Simulation summary

Sr4Cd3AgIn4 (Pm) was studied in SevenNet-0 (machine-learned potential), where its B0 equals 33 GPa.
TiCu4Al3 (P4/mmm) was studied in HSE06, where its B0 equals 125 GPa.
Within PET-OMat-S (machine-learned potential), AgIn2Ga3S4Se4 (P2) is found to have a B0 of 32 GPa.
Within SevenNet-l3i5 (machine-learned potential), Mo4V2C3 (P31m) is found to have a B0 of 218 GPa.
Within PET-OMAD-S (machine-learned potential), Mg3Cu2Pb (P4/mmm) is found to have a B0 of 56 GPa.
Within PET-OMat-S+D3(BJ) (machine-learned potential), Li3BaSr2P3 (R32) is found to have a B0 of 43 GPa.
Within LDA, CoZn (Pm-3m) is found to have a B0 of 199 GPa.
Ge7Si3 (Imm2) was studied in PBEsol, where its B0 equals 76 GPa.
Within SevenNet-0 (machine-learned potential), La2InNiB2N2 (P-4m2) is found to have a B0 of 144 GPa.
Within PBEsol, SrPbHf2S2O4 (Cm) is found to have a B0 of 74 GPa.
Cu4As (I4/m) was studied in HSE06, where its B0 equals 117 GPa.
Within MACE-MPA-0 (machine-learned potential), AgPt2Si (C2/m) is found to have a B0 of 108 GPa.